Computed values

- CuCo3CaB in P6/mmm, No. 191, -0.75% biaxial strain in the (0001) plane: GGA-PBEsol magnetic moment 0.40 μB per atom
- CSi7 in I-42m, No. 121: LDA lowest optical phonon at the zone centre (negative if imaginary) 167.4 cm⁻¹
- Sc3InGaN5 in Imm2: r²SCAN electron effective mass 0.36 electron masses
- Np2Te5 in P42/nmc, No. 137: HSE06 (remark: doubtful: the k-mesh, or the interpolation on it, may be too coarse) magnetic moment 1.00 μB per atom
- Sc5Sb4Se in I4/m, +0.75% uniaxial strain along [100]: PET-OMAD-S (machine-learned potential) volume 23.6 Å³ per atom
- NaLiZnTe2 in P3m1, +1.5% biaxial strain in the (0001) plane: r²SCAN volume 26.7 Å³ per atom
- Sn3Mg4GeAs8 in P1, No. 1, -1% uniaxial strain along [001]: LDA hole mass (harmonic mean over directions) 0.165 m_e
- NiAl8MoTa2 in P3m1, No. 156: EAM (force field) bulk modulus 108 GPa
- GaAg3Ca2 in R-3m, No. 166: SevenNet-l3i5 (machine-learned potential) formation energy -0.34 eV per atom
- Sc2TiO in P63/mmc: OFR2 density of states within about 0.2 eV of the Fermi level 0.823 states/eV per atom
- C12H11Cl3CoN6 in P-1, No. 2, at 0.5 GPa: rVV10 (remark: without LO-TO splitting) highest zone-center phonon 3287 cm⁻¹
- SrBa3Ge2O8 in Amm2, No. 38, +3% shear strain between [100] and [010]: r²SCAN (remark: doubtful) hole mass (harmonic mean over directions) 1.908 m_e
- MoZrN2 in P4/mmm, No. 123: optB88-vdW formation energy -1.34 eV per atom
- CoCu2I4 in Fmm2, No. 42, +2.25% biaxial strain in the (001) plane: LDA largest spin moment on one atom 2.131 μB
- Ta3WTi2C6 in P-3m1, +1% uniaxial strain along [11-20], other dimensions held: r²SCAN density of states within about 0.4 eV of the Fermi level 0.320 states/eV per atom, energy relative to the unstrained cell 1.969 meV/atom, uniaxial stress, positive in tension 5.742 GPa
- SrBaSi4 in P6/mmm, No. 191: LDA (remark: doubtful: it includes the strain energy of another functional's geometry) formation energy -0.45 eV per atom